Computed values

[r2SCAN+rVV10] TlGaB2O6 [R-3]: net spin moment = 0.00 μB/atom
[r2SCAN+rVV10] potassium lutetium sulfide (KLuS2) [R-3m]: net spin moment = 0.00 μB/atom
[r²SCAN] Al2RaGe2 [P4/nmm]: net spin moment = 0.00 μB/atom
[r²SCAN] lithium bismuthate (LiBiO3) [C2/m]: net spin moment = 0.00 μB/atom
[r2SCAN+D4] B2SeS [P-3m1]: net spin moment = 0.00 μB/atom
[r²SCAN] calcium sulfate (CaSO4) [I-4]: net spin moment = 0.00 μB/atom
[r²SCAN] ordered Cs0.25Rb0.75F [Pm-3m]: net spin moment = 0.00 μB/atom
[PBE] SnInSc [I41/amd]: net spin moment = 0.00 μB/atom
[r2SCAN+rVV10] BaBeSe2 [C2/c]: net spin moment = 0.00 μB/atom
[r²SCAN] Rh(HF2)F2 [P21/c]: net spin moment = 0.00 μB/atom
[r²SCAN] CaAcPtGe [Amm2]: net spin moment = 0.00 μB/atom
[HSE06+D3] chromium(II) chloride (CrCl2) [C2/m]: net spin moment = 0.00 μB/atom
[r²SCAN] Ba3Sc4O9 [R-3m]: net spin moment = 0.00 μB/atom
[r²SCAN] full-Heusler SnFeRh2 [Fm-3m]: net spin moment = 0.00 μB/atom [measured: SnFeRh2 (tetragonally distorted Heusler, I4/mmm): saturation moment per atom 0.76 μB (from low-field study)]
[r2SCAN+D4] PbFCl-type lanthanum fluorosulfide: net spin moment = 0.00 μB/atom
[HSE06] sinoite (disilicon dinitride oxide): net spin moment = 0.00 μB/atom
[r²SCAN] CuSrNa2H5 [I4/mcm]: net spin moment = 0.00 μB/atom
[PBE] IrLi2 [P6/mmm]: net spin moment = 0.00 μB/atom
[r²SCAN] SnLuSbO6 [P312]: net spin moment = 0.00 μB/atom
[r²SCAN] V3RhAl2O12 [C2/m]: net spin moment = 0.00 μB/atom
[r²SCAN] ordered Ba0.75Ca0.25Tb2PdO5 [I4] (remark: 4f moments left out): net spin moment = 0.00 μB/atom
[r²SCAN] Al3Y2C3N [P-6m2]: net spin moment = 0.00 μB/atom
[r²SCAN] RbGaH2P2O6 [P-3m1]: net spin moment = 0.00 μB/atom
[r²SCAN] TaRhMg2O6 [R3]: net spin moment = 0.00 μB/atom